Crystal  System  Theory  TS bond distance C-Ge, shorter of the two bonds formed in the reaction [Å]  TS bond distance C-Ge, longer of the two bonds formed in the reaction [Å]  Lower limit of the transition-state imaginary frequency [cm⁻¹]
clean Si(001)-2×1  reaction C2H2(g) → C2H2* (addition to dangling bonds; one C atom bonds to each site) at the two atoms of one dimer (bare Ge and bare Ge), 2.36 nm² cell  r²SCAN+rVV10  2.11  2.92  197
otherwise hydrogen-covered germanium (001)-(2×1) surface  reaction C2H4(g) → C2H4* (addition to dangling bonds; one C atom bonds to each site) at the two atoms of one dimer (bare Ge and bare Ge), cell cross-section 2.56 nm² parallel to the surface  r²SCAN+rVV10  2.19  2.88  159